Computed values

We ran r²SCAN on Al4Sb2O9 in P-3c1 and found that its density is 4.31 g/cm³, its ΔE vs. competing phases is 33 meV/atom and its E_coh per atom is 5.66 eV atom⁻¹.

When VO(PO4) in P4/nmm (temperature: 300) is calculated with Boltzmann equation in PET-MAD, on a structure that the potential relaxed and DFT didn't, the average lattice thermal conductivity at 300 K from the Boltzmann transport equation with a machine-learned potential is 5.19 W m-1 K-1, the MLIP-BTE lattice thermal conductivity κL in the best-conducting direction at 300 K is 7.41 W m-1 K-1, the LTC in the most thermally resistive direction at 300 K from the phonon Boltzmann equation with MLIP force constants is 0.77 W m-1 K-1, the ratio of κL along the most conductive direction to that along the least conductive at 300 K (Boltzmann transport, ML interatomic potential) is 9.68, the directionally averaged lattice thermal conductivity κL of the isotopically pure crystal at 300 K from the phonon BTE with an ML potential is 5.20 W m-1 K-1 and the average phonon linewidth-to-frequency ratio at 300 K from the Boltzmann transport equation with a machine-learned interatomic potential is 2.8 %.

We ran anisotropic Eliashberg theory in PBEsol on intermetallic Sr7Mg in P4/mmm and found that its superconducting transition temperature from anisotropic Eliashberg theory is 0.5 K.

When LiMgPt2Sb2 in I-42d is calculated with r²SCAN, the density is 9.14 g/cm³, the E_coh per atom is 4.01 eV atom⁻¹ and the density of states at the Fermi level is 0.46 per eV per atom.